Computed values

A neutral native Zr interstitial in K3ZrNb2O9 (P-3m1, trigonal) (30-atom supercell, elemental reference states) was studied in MACE-MPA-0 (machine-learned potential), where its defect formation energy equals -3.39 eV.
Within GGA-PBEsol, a neutral Mg vacancy (next to 7 Mg and 3 Pd) in SrMg9Pd3 (P-1, triclinic) (26-atom supercell, elemental reference states) is found to have a defect formation energy of 1.11 eV.
Within r²SCAN, a neutral C vacancy in Ti3GaC (Cmmm, orthorhombic) (30-atom supercell, elemental reference states) is found to have a defect formation energy of 2.66 eV.
A neutral B antisite on the As site (site 7 of 8) in Ga6AlBAs8 (Pm, monoclinic) (32-atom supercell, elemental reference states) was studied in LDA (remark: doubtful: it includes the strain energy of another functional's geometry), where its defect formation energy equals 2.74 eV.